Computed values

LiLu2Ir (Fm-3m)
functional: r²SCAN
hyperbolic bandwidth: 0.00 eV
CIE 1976 a,b chroma: 0.00
lightness in CIE L*a*b* colour space: 67
redness (a*): 0.00
yellowness (b*): 0.00
lowest principal plasma energy: 4.37 eV

CaMgIn4Sn2 (P4/mmm)
functional: r²SCAN
hyperbolic bandwidth: 0.00 eV
CIE 1976 a,b chroma: 1
lightness in CIE L*a*b* colour space: 92
redness (a*): 1
yellowness (b*): 1
lowest principal plasma energy: 7.43 eV

SrIn4 (Imma)
functional: r²SCAN
hyperbolic bandwidth: 0.00 eV
CIE 1976 a,b chroma: 2
lightness in CIE L*a*b* colour space: 90
redness (a*): 0.00
yellowness (b*): 2
lowest principal plasma energy: 4.05 eV

Pd2Pb3 (P6_3/mmc)
functional: r²SCAN
hyperbolic bandwidth: 0.00 eV
CIE 1976 a,b chroma: 6
lightness in CIE L*a*b* colour space: 89
redness (a*): 0.00
yellowness (b*): 6
lowest principal plasma energy: 4.99 eV

CaAu3Ge (P4/nmm)
functional: r²SCAN
hyperbolic bandwidth: 0.00 eV
CIE 1976 a,b chroma: 9
lightness in CIE L*a*b* colour space: 83
redness (a*): 1
yellowness (b*): 9
lowest principal plasma energy: 4.59 eV

C11b NbSi2 (I4/mmm)
functional: r2SCAN+rVV10
hyperbolic bandwidth: 0.00 eV
CIE 1976 a,b chroma: 2
lightness in CIE L*a*b* colour space: 75
redness (a*): 1
yellowness (b*): 1
lowest principal plasma energy: 4.80 eV

Rb3Au7 (Cmmm)
functional: r2SCAN+rVV10
hyperbolic bandwidth: 0.15 eV
CIE 1976 a,b chroma: 10
lightness in CIE L*a*b* colour space: 67
redness (a*): 1
yellowness (b*): -10
lowest principal plasma energy: 2.55 eV

Li2Ti2CO2 (R-3m)
functional: r2SCAN+rVV10
hyperbolic bandwidth: 1.43 eV
CIE 1976 a,b chroma: 15
lightness in CIE L*a*b* colour space: 65
redness (a*): 2
yellowness (b*): 15
lowest principal plasma energy: 0.37 eV

CaMg5B4 (P-6m2)
functional: r²SCAN
hyperbolic bandwidth: 0.26 eV
CIE 1976 a,b chroma: 3
lightness in CIE L*a*b* colour space: 89
redness (a*): -2
yellowness (b*): 3
lowest principal plasma energy: 1.67 eV

Mg3Ag12Cd3Al2 (R32)
functional: r²SCAN
hyperbolic bandwidth: 0.00 eV
CIE 1976 a,b chroma: 1
lightness in CIE L*a*b* colour space: 91
redness (a*): 0.00
yellowness (b*): 1
lowest principal plasma energy: 4.14 eV

BaGe3 (P6_3/mmc)
functional: r2SCAN+rVV10
hyperbolic bandwidth: 1.43 eV
CIE 1976 a,b chroma: 1
lightness in CIE L*a*b* colour space: 78
redness (a*): -1
yellowness (b*): -1
lowest principal plasma energy: 2.64 eV

LiMgPd (P4/nmm)
functional: r²SCAN
hyperbolic bandwidth: 0.00 eV
CIE 1976 a,b chroma: 12
lightness in CIE L*a*b* colour space: 89
redness (a*): -2
yellowness (b*): 11
lowest principal plasma energy: 5.68 eV

Mg2Zn (I4/mmm)
functional: r²SCAN
hyperbolic bandwidth: 0.00 eV
CIE 1976 a,b chroma: 0.00
lightness in CIE L*a*b* colour space: 95
redness (a*): 0.00
yellowness (b*): 0.00
lowest principal plasma energy: 8.37 eV

SrGaGe (P-6m2)
functional: r²SCAN
hyperbolic bandwidth: 0.10 eV
CIE 1976 a,b chroma: 12
lightness in CIE L*a*b* colour space: 67
redness (a*): -8
yellowness (b*): -8
lowest principal plasma energy: 3.14 eV

IrPtP (F-43m)
functional: r²SCAN
hyperbolic bandwidth: 0.00 eV
CIE 1976 a,b chroma: 4
lightness in CIE L*a*b* colour space: 79
redness (a*): -3
yellowness (b*): 2
lowest principal plasma energy: 4.85 eV

Li2In3 (P4/mbm)
functional: r²SCAN
hyperbolic bandwidth: 0.00 eV
CIE 1976 a,b chroma: 0.00
lightness in CIE L*a*b* colour space: 93
redness (a*): 0.00
yellowness (b*): 0.00
lowest principal plasma energy: 6.27 eV

Sr2Ca4In3N3 (Cmcm)
functional: r2SCAN+rVV10
hyperbolic bandwidth: 0.98 eV
CIE 1976 a,b chroma: 1
lightness in CIE L*a*b* colour space: 70
redness (a*): 1
yellowness (b*): -1
lowest principal plasma energy: 0.25 eV

BaPb2 (P-3m1)
functional: r2SCAN+rVV10
hyperbolic bandwidth: 0.00 eV
CIE 1976 a,b chroma: 2
lightness in CIE L*a*b* colour space: 77
redness (a*): -1
yellowness (b*): -1
solar-weighted absorptance of a planar surface: 50 %

K2Ba2Pt (R3m)
functional: r2SCAN+rVV10
hyperbolic bandwidth: 0.00 eV
CIE 1976 a,b chroma: 31
lightness in CIE L*a*b* colour space: 65
redness (a*): 10
yellowness (b*): 29
lowest principal plasma energy: 2.03 eV

BaSb3 (C2/m)
functional: r2SCAN+rVV10
hyperbolic bandwidth: 0.02 eV
CIE 1976 a,b chroma: 2
lightness in CIE L*a*b* colour space: 74
redness (a*): 0.00
yellowness (b*): -2
lowest principal plasma energy: 0.99 eV

SrAg2Sn2 (I4/mmm)
functional: r2SCAN+rVV10
hyperbolic bandwidth: 0.00 eV
CIE 1976 a,b chroma: 8
lightness in CIE L*a*b* colour space: 71
redness (a*): 1
yellowness (b*): -8
lowest principal plasma energy: 4.90 eV

BaNi2Sb2 (I4/mmm)
functional: r²SCAN
hyperbolic bandwidth: 0.00 eV
CIE 1976 a,b chroma: 12
lightness in CIE L*a*b* colour space: 68
redness (a*): 5
yellowness (b*): 11
lowest principal plasma energy: 3.88 eV

Nb2Sn (I4/mmm)
functional: r²SCAN
hyperbolic bandwidth: 0.00 eV
CIE 1976 a,b chroma: 3
lightness in CIE L*a*b* colour space: 78
redness (a*): 0.00
yellowness (b*): 3
lowest principal plasma energy: 3.80 eV

Nb2In7C (P-3m1)
functional: r²SCAN
hyperbolic bandwidth: 0.00 eV
CIE 1976 a,b chroma: 1
lightness in CIE L*a*b* colour space: 92
redness (a*): 0.00
yellowness (b*): 1
lowest principal plasma energy: 3.44 eV

SrSnBi2 (P4/mmm)
functional: r2SCAN+rVV10
hyperbolic bandwidth: 0.00 eV
CIE 1976 a,b chroma: 4
lightness in CIE L*a*b* colour space: 90
redness (a*): -1
yellowness (b*): 4
lowest principal plasma energy: 6.08 eV

CdTi2Si2N5 (R-3m)
functional: r2SCAN+rVV10
hyperbolic bandwidth: 0.78 eV
CIE 1976 a,b chroma: 25
lightness in CIE L*a*b* colour space: 70
redness (a*): 2
yellowness (b*): 25
lowest principal plasma energy: 0.23 eV

Ti2OsC (I4mm)
functional: r²SCAN
hyperbolic bandwidth: 0.00 eV
CIE 1976 a,b chroma: 4
lightness in CIE L*a*b* colour space: 79
redness (a*): 0.00
yellowness (b*): -4
solar-weighted absorptance of a planar surface: 46 %

CuPtAsS2 (Cmc2_1)
functional: r2SCAN+rVV10
hyperbolic bandwidth: 0.00 eV
CIE 1976 a,b chroma: 1
lightness in CIE L*a*b* colour space: 71
redness (a*): 1
yellowness (b*): 0.00
solar-weighted absorptance of a planar surface: 56 %

Sc2SnC MAX phase
functional: r2SCAN+rVV10
hyperbolic bandwidth: 0.45 eV
CIE 1976 a,b chroma: 10
lightness in CIE L*a*b* colour space: 79
redness (a*): 0.00
yellowness (b*): 10
lowest principal plasma energy: 1.63 eV

BiSbTe2 (P3m1)
functional: r²SCAN
hyperbolic bandwidth: 0.00 eV
CIE 1976 a,b chroma: 4
lightness in CIE L*a*b* colour space: 85
redness (a*): -1
yellowness (b*): -4
solar-weighted absorptance of a planar surface: 40 %

LiIrSn4 (I4/mcm)
functional: r²SCAN
hyperbolic bandwidth: 0.00 eV
CIE 1976 a,b chroma: 1
lightness in CIE L*a*b* colour space: 81
redness (a*): 1
yellowness (b*): 0.00
lowest principal plasma energy: 1.95 eV

Na2Li3Hg3 (P63/mcm)
functional: r²SCAN
hyperbolic bandwidth: 0.00 eV
CIE 1976 a,b chroma: 2
lightness in CIE L*a*b* colour space: 92
redness (a*): -1
yellowness (b*): 2
lowest principal plasma energy: 4.31 eV